formula; space group; case; theory; remark; substitution energy E_sub [eV]
TaWMoP3; P-6m2; Nb substituting for Ta (site 1 of 2), 1 in 6; GGA-PBEsol; -; -0.2
In3O4; I41/amd, tetragonal; substitutional Si impurity at the In site (4-fold site), 1 in 12; DFT-LDA; -; -0.8
WTi2O6; C222; Sc substituting for W, 1 in 4; r2SCAN+D3(BJ)-ATM; doubtful: it includes the strain energy of another functional's geometry; -6.4
Ta2Mn3Ge; R-3m, rhombohedral; substitutional Hf impurity at the Ta site, 1 in 8; optB86b-vdW; doubtful: it includes the strain energy of another functional's geometry; -0.1